crystal, symmetry, method, conduction-band effective mass [m₀]
Li2ReCl6, Pnnm, r²SCAN, 12.00
V5Te4, C2/m, HSE06, 0.63
KRaY(BO3)2, R3m, r²SCAN, 0.47
NiOsF6, R-3, r2SCAN+U, 16.00
Rb2PdSe2, Immm, r2SCAN+rVV10, 0.71
RbHoTe2, R-3m, r2SCAN+rVV10, 0.48
CrV3O9, C2/c, r2SCAN+U, 2.20
Tl2LaAcSe4, P2/m, r2SCAN+rVV10, 1.20
Li2PbNpO6, R3, r²SCAN, 1.40
RbLiSeF6, P312, r²SCAN, 1.80
Ba2FeSbS5, Pnma, r2SCAN+rVV10, 30.00
platinum disulphide, P6_3mc, r2SCAN+rVV10, 0.35
Cr2VS4, Cm, r²SCAN, 1.30
pyrochlore In2Ru2O7, -, r²SCAN, 2.90
K2Eu(CO3)2, R-3m, r²SCAN, 0.71
Na2ZnPd2O6, C2/m, r²SCAN, 2.00